Within AM05, Ni2CuGa [P4/mmm] (on the lattice of Pt2CuGa) is found to have a density of states within about 0.2 eV of the Fermi level of 0.369 states/eV per atom and a largest spin moment on one atom of 0.000 μB.